Simulation summary

Y3Ru2Ga3 [Cmcm] by r2SCAN -> lightness (L*) 78, CIELAB a* 2, CIE b* 5, chroma C* 6
Zr3Cu4Zn4 [C2/m] by r2SCAN -> lightness (L*) 77, CIELAB a* 0.00, CIE b* 4, chroma C* 4